DFT results

| Crystal | Case | Method | Wiberg bond order of the Ti–O bond to the ligand | Lowest Wiberg index between titanium and a hydroxo ligand | Largest Ti–hydroxide Wiberg bond order | Smallest Wiberg bond order among the Ti–OH2 bonds | Highest WBI among the Ti–H2O bonds |
|---|---|---|---|---|---|---|---|
| neutral complex [Ti(HCO3)(OH)3(H2O)2] in water | distorted octahedral, singlet, ligand bound by 1 O, protonated at O; ligand, in any protonation state: carbonate | ωB97M-V/SMD//B3LYP-D4 with no outer waters | 0.38 | 0.94 | 1.09 | 0.24 | 0.25 |